* CAN-type AlPO4 at 352 K and 3.6 bar: PBE-D3(BJ) energy above the quartz form 10.4 kJ/mol per T
* ATS-type SiO2 at 355 K and 1 bar: PBE-D3(BJ) energy above the quartz form 10.2 kJ/mol per T